formula  space group  functional  result
Pt12In3Sn  P4/mmm  r²SCAN  elastic constant (C11) 292 GPa; elastic constant (C12) 187 GPa; elastic constant (C13) 183 GPa; elastic constant (C33) 292 GPa; elastic constant (C44) 81.0 GPa; elastic constant (C66) 82.6 GPa
manganese cobalt germanide Mn2Co3Ge  Cmmm, #65  r²SCAN  plasma frequency 3.13 eV; rms Fermi velocity 2.92 ×10⁵ m/s; resistivity times mean free path 16.5 ×10⁻¹⁶ Ω m²; lowest plasma frequency 2.75 eV; highest plasma frequency 3.59 eV; resistivity times mean free path along best axis 13.1 ×10⁻¹⁶ Ω m²